tetragonal Cu2CdGeTe4 (space group I-42m, No. 121), Sb-for-Ge substitution (Sb_Ge) / HSE06 / transition level above valence band (+1/0) 0.51 eV / transition level below conduction band (+1/0) 0.18 eV
alpha-Al2O3 (space group R-3c, No. 167), Cl-for-O substitution neighboring a Hf-for-Al substitution (Cl_O–Hf_Al) / r²SCAN (remark: Cl_O–Hf_Al(0) is lower with its parts further apart) / transition level above valence band (+1/0) 6.23 eV
icosahedral boron arsenide (B6As), S-for-As substitution (S_As) / HSE06 / transition level above valence band (+1/0) 1.96 eV / transition level below conduction band (+1/0) 1.44 eV / transition level above valence band (0/-1) 3.03 eV / transition level below conduction band (0/-1) 0.37 eV
double perovskite Ba2InTaO6, In-site vacancy (V_In) / HSE06 / transition level above valence band (+3/+2) 0.80 eV / transition level above valence band (+2/+1) 1.03 eV / transition level below conduction band (+2/+1) 4.85 eV / transition level above valence band (+1/0) 1.16 eV / transition level below conduction band (+1/0) 4.72 eV